At the TPSSh level, Al3PAsSb (Cm) (+2.25% shear strain between [010] and [001]) shows a calculated direct band gap of 1.459 eV.
At the PET-MAD-S 1.6 (machine-learned potential) level, triclinic CsMgBeBr₅ (P1) shows a Hill shear modulus of 4.50 GPa, a VRH-averaged elastic modulus E of 11.62 GPa, a VRH Poisson's ratio of 0.292, a longitudinal sound speed in the polycrystalline material of 2.082 km/s, a transverse sound velocity vt of the polycrystalline aggregate of 1.128 km/s and a Debye temperature (elastic) of 116.6 K.